crystal & space group & theory & calculated band-gap energy [eV] \\
\hline
Sc$_3$CrO$_6$ & R$\bar{3}$, No. 148 & rVV10 & 2.0 \\
iridium triantimonide & Im$\bar{3}$, No. 204 & HSEsol & 0.8 \\
alpha-beryllium bromide & - & r2SCAN+D4 & 6.0 \\
Rb$_2$CuVS$_4$ & Fddd, No. 70 & r2SCANh & 2.2 \\